Simulation summary

formula & symmetry & system & theory & remark & substitution energy E$_{sub}$ [eV] \\
\hline
A15 Nb$_3$In & - & Hf$_{\mathrm{Nb}}$ defect, 1/24 substitution & DFT-r2SCAN & - & -0.20 \\
B1 zirconium nitride & - & Ag$_{\mathrm{Zr}}$ defect, 1/27 substitution & rev-vdW-DF2 & doubtful: it includes the strain energy of another functional's geometry & 5.26 \\
luzonite Cu$_3$AsS$_4$ & - & Ga$_{\mathrm{Cu}}$ defect (site 1 of 2), 1/12 substitution & DFT-PBEsol & - & -0.21 \\
trigonal TaSn$_4$S$_6$Se$_4$ & P3m1 & Sb$_{\mathrm{Sn}}$ defect (site 2 of 4), 1/12 substitution & rVV10 & - & 0.89 \\
AgCuFe2O4 & P-6m2 & Mn substituting for Ag, 1 in 4 & DFT-r2SCAN & - & -1.06 \\
wurtzite-stannite Cu$_2$CdSiSe$_4$ & - & Au$_{\mathrm{Cd}}$ defect, 1/4 substitution & r²SCAN+SOC & - & 1.72 \\
ZrTiFe2Ir2Al2 & P-4m2 & Pt substituting for Fe, 1 in 8 & DFT-r2SCAN & - & -1.06 \\
monoclinic In$_4$NPAs$_2$ & Pm & O$_{\mathrm{P}}$ defect, 1/4 substitution & MS0 & doubtful: it includes the strain energy of another functional's geometry & -1.78 \\